DFT results

Crystal  Space group  Theory  V/N [Å^3/atom]
FeGa6Si2  P-62m  DFT (r2SCAN)  15.9
GaSe2  P21/c  r2SCAN+rVV10  27.4